Relaxed structures from a DFT study of the gas-phase abstraction Ga(C2H5)3 + O → Ga(CH3CH)(C2H5)2 + OH

They can include metastable forms and fragments. Learned potentials proposed many of the starting structures.

The products' complex (6 C, 1 Ga, 15 H and 1 O atoms, triplet), relaxed in ωB97X-D3(BJ):
23
pbc="F F F"
Ga -0.372 -0.264 -0.769
C 0.152 -1.734 0.385
H -0.465 -2.037 1.242
H 0.45 0.475 -2.872
C 1.363 -2.58 0.14
H 2.029 -2.604 1.025
H 1.086 -3.635 -0.052
H 1.952 -2.228 -0.721
C -2.091 0.705 -0.79
H -2.711 0.258 -1.588
H -1.918 1.75 -1.097
C -2.835 0.648 0.549
H -3.805 1.172 0.515
H -2.248 1.108 1.362
H -3.037 -0.392 0.855
C 0.885 1.679 0.411
H 0.154 1.757 1.224
H 0.764 2.38 -0.422
C 2.209 1.043 0.651
H 2.13 0.186 1.337
H 2.662 0.7 -0.292
H 2.91 1.769 1.111
O 0.737 -0.157 -2.206

The reactants' complex (6 C, 1 Ga, 15 H and 1 O atoms, triplet), relaxed in ωB97X-D3(BJ):
23
pbc="F F F"
Ga -0.388 0.047 1.147
C 0.457 -1.705 0.793
H 1.45 -1.719 1.271
H -0.15 -2.446 1.343
C 0.557 -2.104 -0.683
H 1.199 -1.412 -1.253
H 0.985 -3.113 -0.81
H -0.429 -2.105 -1.176
C -2.115 0.763 0.51
H -2.124 1.853 0.673
H -2.89 0.356 1.183
C -2.455 0.429 -0.947
H -3.434 0.837 -1.249
H -2.492 -0.66 -1.118
H -1.708 0.838 -1.647
C 1.067 1.429 -0.319
H 0.57 2.359 -0.022
H 0.7 0.96 -1.24
C 2.464 1.178 0.132
H 2.587 1.419 1.199
H 2.77 0.135 -0.037
H 3.166 1.82 -0.436
O 0.213 0.841 2.684
